First-principles data

an extra Mg atom in amorphous SrTiO3, charge +2, mean over cells / r2SCAN (remark: a learned potential made the glass) / Bader charge of Mg (at the start of migration) 1.73 e / net spin moment (at the start of migration) 0.0 μB / distance from Mg to its nearest atom (at the start of migration) 1.93 Å / strain energy of the glass (at the start of migration) 2.74 eV
hydroxylated MgO(111) substrate with 13.1 × 10¹⁴ bridging OH groups/cm², surface Mg atom (bonded to 5 O, and to F of the adsorbate; 1.1 Å below the adsorbate-free surface's top heavy atom; one of 3 alike) beside reacted CF2 (split into CHFO (with OH from the slab, with no bond to the surface) and F (on Mg)), at a coverage of 1.09/nm² / r2SCAN on r2SCAN+rVV10 geometries (remark: other products may be lower) / Bader charge of Mg (ground state) 1.67 e / Bader charge of Mg (with the core hole, counting its charge) 2.33 e / range of the initial-state Mg 2p3/2 shifts over the like atoms (highest less lowest) 0.10 eV
TiAlN₂ (space group I4₁/amd), Mg-for-Al substitution, alloy with an ordered atomic arrangement / r2SCAN / Bader charge of Mg 1.72 e / magnetic moment of Mg 0 μB / relaxation volume 2.2 Å³ / shortest Mg-N distance 2.07 Å
cubic Sc₂O₃, Mg-for-Sc substitution adjacent to a Mg-for-Sc substitution, charge 0, on the Sc site with 6 O at 2.08 to 2.16 Å and the Sc site with 6 O at 2.12 Å, atom: Mg with 6 O at 2.07 to 2.34 Å, part of the defect / r2SCAN / Bader charge of Mg (ground state) 1.69 e
Mg dissolved interstitially in a-SiCN:H with 21% H, defect charge 0, ensemble average over cells / r2SCAN (remark: the glass is a bond-switching model) / Bader charge of Mg (at the transition state of migration) 1.70 e / net spin moment (at the transition state of migration) 0.0 μB / distance from Mg to its nearest atom (at the transition state of migration) 1.92 Å / strain energy of the glass (at the transition state of migration) 3.54 eV